- Ni on the Ru site at the coincidence interface between RuAl(110) and O-terminated α-quartz SiO2(0001), site of lowest segregation energy, one solute atom per 1.26 nm², near-coincidence match of 10:6 surface cells, in-plane rotation 0°, misfit accommodated by straining SiO2 1.1% and -1%: r²SCAN (remark: an idealized interface, with no sites tried inside the SiO2; the partner has distorted; the host has moments that may be an artifact; the interface was relaxed in a higher electronic state) minimum Ni-O distance from the solute 1.98 Å, minimum Ni-Al distance from the solute 2.43 Å, minimum Ni-Ru distance from the solute 2.48 Å, Ni solute charge from Bader analysis -0.59 e, Hirshfeld spin moment of the Ni solute 0.11 μB, nickel solute atomic volume from Voronoi analysis 15.1 Å³